First-principles data

InVO(PO4) (P-1) | r2SCAN+U | average QTAIM atomic volume of In 17.0 Å³ | average QTAIM atomic volume of V 7.9 Å³ | average QTAIM atomic volume of P 2.7 Å³ | average QTAIM atomic volume of O 13.1 Å³
Y2C electride (R-3m) | r2SCAN+rVV10 | average QTAIM atomic volume of Y 21.8 Å³ | average QTAIM atomic volume of C 21.4 Å³
Cu<sub>2</sub>CmO<sub>4</sub> (I4<sub>1</sub>/a, No. 88) | r2SCAN+U | average QTAIM atomic volume of Cu 9.5 Å³ | average Bader volume of Cm 15.9 Å³ | average QTAIM atomic volume of O 11.3 Å³
H4 Ti2 Zr1 (Fd-3m, No. 227) | r²SCAN | average QTAIM atomic volume of Zr 17.7 Å³ | average QTAIM atomic volume of Ti 11.2 Å³ | average QTAIM atomic volume of H 6.8 Å³
CaLaZnGe (F-43m) | r²SCAN | average QTAIM atomic volume of Ca 14.7 Å³ | average QTAIM atomic volume of La 24.6 Å³ | average QTAIM atomic volume of Zn 27.0 Å³ | average QTAIM atomic volume of Ge 34.2 Å³
Ga2 La1 Pd3 (P6/mmm, No. 191) | r²SCAN | average QTAIM atomic volume of La 22.2 Å³ | average QTAIM atomic volume of Pd 19.7 Å³ | average QTAIM atomic volume of Ga 14.2 Å³
N3 Ra1 Re1 (C2/c, No. 15) | r²SCAN | average QTAIM atomic volume of Ra 29.1 Å³ | average QTAIM atomic volume of Re 13.9 Å³ | average QTAIM atomic volume of N 18.7 Å³
Rb3CuMn2Br9 (P-3m1) | r2SCAN+U+rVV10 | average QTAIM atomic volume of Rb 28.3 Å³ | average QTAIM atomic volume of Cu 11.7 Å³ | average QTAIM atomic volume of Mn 11.7 Å³ | average QTAIM atomic volume of Br 34.6 Å³